crystal; case; functional; remark; shortest bond distance from the Mo atom to the surface [Å]; number of unbroken bonds between the Mo atom and the surface
Mo(110) with an adatom; added Mo atom (originally bonded to 4 Mo) carrying 2 acac, 1.75 nm² cell; r²SCAN+rVV10; a state may be metastable; 2.55; 4